The (11-20) surface of Sc2InS (R-3m, rhombohedral) (3.5 Å thick film) was studied in hybrid DFT (HSE06), where its calculated energy band gap equals 0.0 eV.

Within PBEsol+DMFT, a Hf substitutional on vanadium (Hf_{V}) in Nb2VPt (P4_2/mmc, tetragonal) (on 1 of 8 sublattice sites) is found to have a largest long-lived d-shell local moment in the paramagnetic state of 0.702 μB and an instantaneous d-shell moment (maximum over sites) of 2.026 μB.

Pd9NiSn2 (P4/mmm, tetragonal) was studied in AM05 (remark: not the ground state; doubtful), where its density of states within about 0.4 eV of the Fermi energy equals 1.052 states/eV per atom.

A neutral Ga-on-As antisite defect (Ga_{As}) (site 2 of 3) in Ga6Al2N5As3 (P1, triclinic) (32-atom cell, chemical potentials of the pure elements) was studied in DFT (r2SCAN), where its defect formation energy equals 1.5 eV.

Within DFT (r2SCAN), a neutral Ag-on-Al antisite in AgAuAl2O4 (P-6m2) (32-atom cell) (remark: doubtful: the moment doesn't fit the electron count, so bands are partly filled on this k-mesh) is found to have a calculated max. energy gap near EF of 0.410 eV and a calculated electronic gap between occupied and empty levels of 0.000 eV.

Within DFT (PBEsol), the (10-10) surface of TiNb2Ru3 (P-3m1, trigonal) (3.8 Å thick film) (remark: doubtful) is found to have a density of states within about 0.2 eV of the Fermi energy of 0.910 states/eV per atom.

Within DFT (PBEsol), the (010) surface of alpha-HGaO2 (4.5 Å thick film) is found to have a surface energy per unit area of 1.2 J/m².

Ag2CuAl (P4mm, tetragonal) was studied in PET-MAD-S 1.6 (machine-learned potential) (remark: doubtful: it relaxed to a cell whose proportions differ from the given one's by over 8%), where its G_VRH equals 32.70 GPa, its aggregate Young's modulus Y (VRH) equals 88.21 GPa, its C11 equals 140.7 GPa, its C12 equals 70.37 GPa, its C13 equals 91.73 GPa and its C33 equals 98.05 GPa.

Within hybrid DFT (HSE06), Mg6IrPd2 (P-3m1, trigonal) is found to have a calculated energy band gap of 0.0 eV.

The (10-10) surface of BaPd2Au (R-3m, rhombohedral) (6.7 Å thick film) was studied in DFT (r2SCAN), where its density of states within about 0.2 eV of the Fermi energy equals 0.382 states/eV per atom.

A neutral Pb vacancy defect (Vac_{Pb}) (site 1 of 4) in Pb4SnSe2Te3 (Cm, monoclinic) (30-site supercell) was studied in DFT (PBEsol), where its calculated max. energy gap near EF equals 0.439 eV and its calculated electronic gap between occupied and empty levels equals 0.000 eV.

ordered InAs0.5Sb0.5 (P4/nmm, tetragonal) was studied in mBEEF (remark: doubtful), where its density of states within about 0.2 eV of the Fermi energy equals 0.332 states/eV per atom.

The (100) surface of UCoP2 (P4/nmm) (3.7 Å film) was studied in PBEsol+SOC, where its surface energy per unit area equals 1.7 J/m².

The (100) surface of Hf3P (I-4, tetragonal) (10.6 Å thick film) was studied in DFT (r2SCAN), where its work function Φ equals 3.4 eV.

Within SOGGA, a Pt substitutional on Al (Pt_{Al}) in aluminum nitride (on 1 of 36 sublattice sites) (remark: doubtful: it includes the strain energy of another functional's geometry) is found to have a ΔE_sub of 7.5 eV.

Within DFT (LDA), a Zr substitutional on U (Zr_{U}) in UWB4 (Cmmm, orthorhombic) (on 1 of 4 sublattice sites) (remark: doubtful) is found to have a net spin magnetization integrated over the cell of 0.000 μB.

A neutral Au vacancy defect (Vac_{Au}) in Nb6RhAu (Pm-3, cubic) (32-atom cell, chemical potentials of the pure elements) was studied in DFT (r2SCAN), where its defect formation energy equals 3.7 eV.

Within r²SCAN+rVV10, a Co substitutional on Cu (Co_{Cu}) in CaMg2Cu2 (I4/mmm, tetragonal) (on 1 of 10 sublattice sites) is found to have a ΔE_sub of 1.2 eV.

Within HISS, a (100) slab of Mg2TaN3 (t_film ≈ 10 Å, surface ∥ parent {11-20}_hex) is found to have a calculated energy band gap of 4.3 eV.

Within DFT (PBEsol), a La substitutional on Ca (La_{Ca}) (site 2 of 3) in SrCa6Mg2 (P4/mmm, tetragonal) (on 1 of 24 sublattice sites) is found to have a density of states within about 0.4 eV of the Fermi energy of 1.181 states/eV per atom.

A Sb substitutional on Se (Sb_{Se}) in AgCuIn2Se4 (I-42m, tetragonal) (on 1 of 16 sublattice sites) was studied in DFT (r2SCAN), where its lattice parameter a equals 5.949 Å, its cell length c equals 11.98 Å, its mean distance between the dopant and its 4 nearest neighbours equals 2.684 Å and its relative variation of the volume per atom equals 1.065 %.

Within DFT (r2SCAN), Mn2Fe4PdNi5 (P2/m, monoclinic) (remark: doubtful: it relaxed to a cell whose proportions differ from the given one's by over 8%) is found to have a density of states within about 0.4 eV of the Fermi energy of 0.594 states/eV per atom, a spin polarisation near the Fermi level of -51.73 % and a highest spin magnetic moment among all atomic sites of 3.789 μB.

ordered Nb2Co2GaSb0.5As0.5 (I-4, tetragonal) was studied in DFT (PBEsol), where its alloy formation enthalpy from the I-42d parent compounds Nb2Co2GaSb and Nb2Co2GaAs equals 8.878 meV atom⁻¹ and its hole conductivity effective mass (directional harmonic mean) equals 0.413 m₀.

Within revM11, AuAgC4N4 (P2/c, monoclinic) is found to have a calculated max. energy gap near EF of 9.481 eV and a calculated electronic gap between occupied and empty levels of 9.481 eV.

Bi3As5Te6 (Pm, monoclinic) was studied in DFT (PBEsol), where its formation enthalpy equals 0.0 eV/atom.

Zn2AlIn2MnS8 (C2/m, monoclinic) was studied in PET-OMat-S (machine-learned potential), where its alloy formation enthalpy from the R-3m parent compounds Zn2In3MnS8 and Zn2Al3MnS8 equals 13.12 meV atom⁻¹.

The (11-20) surface of La2FeCoO6 (R-3, rhombohedral) (10.9 Å thick film) was studied in DFT (r2SCAN), where its electron affinity χ equals 4.3 eV.

A neutral N vacancy defect (Vac_{N}) (site 5 of 8) in Y3Sc5N8 (Cm, monoclinic) (32-site supercell) was studied in BEEF-vdW, where its calculated max. energy gap near EF equals 0.314 eV and its calculated electronic gap between occupied and empty levels equals 0.000 eV.

Within hybrid DFT (HSE06), an O substitutional on F (O_{F}) (site 1 of 3) in CaPdF5 (C2/c, monoclinic) (10% O doping) is found to have a calculated max. energy gap near EF of 2.864 eV, a calculated electronic gap between occupied and empty levels of 2.172 eV, a net spin magnetization integrated over the cell of 1 μB and a highest spin magnetic moment among all atomic sites of 0.664 μB.

The (010) surface of MnBSi (P21/m) (5.7 Å film) was studied in DFT (r2SCAN) (remark: doubtful), where its density of states within about 0.2 eV of the Fermi energy equals 0.290 states/eV per atom, its spin polarisation near the Fermi level equals -14.46 % and its highest spin magnetic moment among all atomic sites equals 2.901 μB.

Within DFT (LDA), a neutral Hf vacancy in HfSnS4 (P-3m1) (36-atom cell, from the pure elements) (remark: doubtful: it includes the strain energy of another functional's geometry) is found to have a defect formation energy of 7.2 eV.

The (10-11) surface of IrPt (R-3m, rhombohedral) (9.5 Å thick film) was studied in DFT (r2SCAN), where its mean NN distance equals 2.672 Å, its film thickness measured between the outermost atomic centers equals 8.746 Å and its separation of the closest pair of atoms equals 2.620 Å.